r2SCAN meta-GGA run on BaPdZnIn (space group R3m) finished: ρ = 6.546 g/cm^3, mean nearest-neighbour distance = 2.886 Å, length of lattice vector a = 4.533 Å, lattice constant c = 18.13 Å, mean Pd-site bond distance (CN = 6) = 2.724 Å
r2SCAN meta-GGA run on KIBr2 (space group P63/mmc, hexagonal) finished: ρ = 2.771 g/cm^3, mean nearest-neighbour distance = 2.877 Å, length of lattice vector a = 5.238 Å, lattice constant c = 16.44 Å, mean K-site bond distance (CN = 6) = 3.325 Å
r2SCAN meta-GGA run on Ca2Ga3Zn (space group Cm, monoclinic) finished: ρ = 4.727 g/cm^3, mean nearest-neighbour distance = 2.750 Å, length of lattice vector a = 10.57 Å, lattice constant b = 4.452 Å, lattice constant c = 7.330 Å, conventional unit-cell parameter β = 133.7 deg
r2SCAN meta-GGA run on Cs2CoCl4F2 (space group I4/mmm) (remark: doubtful: the run may have ended in a false, metastable or unconverged electronic or spin state) finished: ρ = 3.432 g/cm^3, mean nearest-neighbour distance = 2.416 Å, lattice constant c = 10.53 Å, mean shortest distance from F to any other atom = 1.827 Å, mean shortest distance from Cl to any other atom = 2.316 Å